{"formula": "bare TiN(100)", "case": "reaction [C4H9S]* + NiCp2 → C5H5* + [C4H9S]Ni(C5H5) (NiCp2 = bis(cyclopentadienyl)nickel) at a full inhibitor layer of butanethiol (bound by BuSH → C4H9S* + ½ H2; 5.6 per nm²), less one molecule per cell,, 1.78 nm² cell, gas at 10 Pa", "xc": "transition-state theory on rev-vdW-DF2//r2SCAN+rVV10", "remark": "not checked against measurements; from a constrained structure, not a true saddle; the reference layer relaxed to a lower form; with estimated vibrations", "Arrhenius activation energy referenced to the adsorbed state at 250 °C [eV]": 4.33, "log10 k_fwd (k_fwd in s⁻¹, adsorbed reactant) at 250 °C": -28.8, "log10 of the reactive sticking probability at 250 °C": -42.6}
{"formula": "clean tungsten (110) surface", "case": "W(CO)6 adsorbed on a full inhibitor layer of aniline (bound by aniline → C6H6N* + ½ H2; 2.7 per nm²), less one molecule per cell,, supercell area of 1.48 nm²", "xc": "r2SCAN+rVV10", "remark": "not checked against measurements", "molecular adsorption energy, E(surface + molecule) − E(surface) − E(molecule) [eV]": -0.63}
{"formula": "α-cristobalite SiO2(101) with 4.9 Cl per nm²", "case": "reaction MoOCl4 → MoOCl4(Cl)* (in which the surface's Si-Cl bond parts, with what it took from the surface in brackets), 1.63 nm² cell", "xc": "r2SCAN+rVV10", "remark": "not checked against measurements", "E(adsorbed products) − E(separated reactants) [eV]": -0.19}
{"formula": "amorphous HfO2 surface with an OH density of 6.7 nm⁻²", "case": "tetrakis(dimethylamido)hafnium adsorbed on a full inhibitor layer of p-toluidine (bound by toluidine + OH* → C7H8N* + H2O; 4.2 per nm²), supercell area of 1.19 nm²", "xc": "r2SCAN+rVV10", "remark": "one patch of a glass that a learned potential made", "closest H···H contact between the adsorbed molecule and the inhibitor layer [Å]": 2.16, "precursor Hf height relative to the top of the undisturbed layer (highest heavy atom) [Å]": 3.1, "net Bader charge of the adsorbed molecule [e]": 0.01}